Calculated properties

Task: estimate the HSE result for AlIn3Sb2As2 (C2) (external pressure of 1 GPa).
Answer: computed band gap 0.9 eV

Q: What does HSE give for Co4Ru3Ni (C222)?
A: The computed band gap is 0.0 eV.

Q: What does r²SCAN give for NbHfCo4Si4 (Cmmm)?
A: The computed band gap is 0.0 eV.

Q: What does HSE12s+SOC give for Cd2LaCa (Fm-3m)?
A: The computed band gap is 0.0 eV.

Q: What does DFT-LDA give for Sn2AgAu2 (P-3m1)?
A: The computed band gap is 0.0 eV.

Task: estimate the HSE result for Ga2Au2La (I4/mmm).
Answer: computed band gap 0.0 eV

Task: estimate the r2SCAN+SOC result for Pt2MoSe4Te2 (P-3m1).
Answer: computed band gap 0.0 eV

Task: estimate the HSE result for W2Co6Al3Cu (I4mm).
Answer: computed band gap 0.0 eV